compound	system	functional	remark	result
Cl impurity at the Σ9 (221)[1-10] symmetric tilt grain boundary in face-centered cubic Rh	one solute atom per 0.87 nm²	PBEsol	only its sign in r2SCAN was checked against measurements	Rice-Wang change in cleavage work per impurity atom (negative when embrittling), impurity at its minimum-energy site on either cleaved surface -3.85 eV
amorphous phase of In-Ga-Zn-O with 3:1:1 cation stoichiometry	O atom (neighbours Ga at 1.82 Å (which has 4 O), In at 2.07 Å (5 O), In at 2.09 Å (6 O)), defect-free, quenched sample 4, 1 eV broadening, energy scale calibrated to ZnO's measured peak	r2SCAN with half a core hole	not checked against measurements; a learned potential made the glass	oxygen K-edge photoabsorption cross section at peak 1 of 4 0.98 Mb; oxygen K-edge photoabsorption cross section at peak 2 of 4 0.92 Mb; O K-edge XANES intensity at the top of peak 3 of 4 (as a cross section) 0.86 Mb; cross section at the 4th of 4 maxima in the O K-edge XANES 0.49 Mb
zinc-blende GaAs	hydrogen interstitial defect adjacent to silicon at the gallium position, charge 0, C3v symmetry, atom: the defect's H, with 1 Si as neighbours	r2SCAN	-	on-site IFC along the stiffest principal axis (rest of the lattice fixed) 13.1 eV/Å²; self-force constant along the middle principal axis with the rest of the lattice frozen 2.92 eV/Å²; on-site force constant along the softest direction (all other atoms fixed) 2.92 eV/Å²; EZP(H) − EZP(D) in the harmonic approximation 66 meV
clean Mo(110)	C atom (in C5O5W; bonded to O and W, and to 3 Mo of the surface; one of 3 alike) of the adsorbed product of the step W(CO)6 → W(CO)5* + CO*, coverage 0.89 per nm²	r2SCAN on r2SCAN+rVV10 geometries	the product may have lower forms	ground-state QTAIM charge of C -0.03 e; Bader charge on core-ionised C, counting the hole's positive charge -0.61 e; ΔN_Bader of the adsorbate (core-hole state minus ground state, overestimates charge transfer) 1.06; range (max − min) of C 1s shifts over like atoms in the initial-state approximation 0.24 eV
V_Ta in a-Ru37Ta37N26	mean over sites	RPBE on r2SCAN geometries	not checked against measurements; a learned potential made the glass; only 2 sites gave a value; sites were chosen for an easy hop of the host's atom	vacancy migration energy by exchange with an adjacent Ta atom 1.50 eV
cubic In2O3	molybdenum at the indium position, on the 24d site with 6 O neighbours at a mean 2.19 Å	DD-RSH-CAM	a lower state may be missing	PL band width W(300 K) for hole capture by the +2 state 0.69 eV
hydrogenated amorphous silicon carbon nitride (SiCN:H) with 39 at.% H (model composition Si36N22C28H54)	reaction Si-N + H2O → Si-OH + H-N of one molecule with one Si-N bond, at one 1.77 Å bond picked as typical, with the attacked Si bonded to 1 N and 3 C, and the leaving N to 3 Si at angles of 113° and 119° to the bond	r2SCAN+rVV10	the glass is a bond-switching model	theoretical Γ-point band gap of the cell before the molecule is introduced 3.94 eV; theoretical Eg (supercell, Γ, pre-reaction complex) 3.92 eV; theoretical electronic gap of the cell at k = 0 in the transition state (TS) 3.90 eV; theoretical product-state energy gap of the cell at the Gamma point 3.95 eV
Pca2₁ HfO2 with an uncompensated oxygen-vacancy concentration of 1.56% of the O sublattice	stress-free, Hf32O63 cell, uniform polarization reversal through the tetragonal structure	PBEsol	the same calculation in r2SCAN+rVV10 missed its lab check; real films switch at far lower fields	homogeneous-switching coercive field from the path's steepest slope, forward 18.1 MV/cm; backward-switching intrinsic Ec, from the steepest gradient of the energy–polarization path 18.3 MV/cm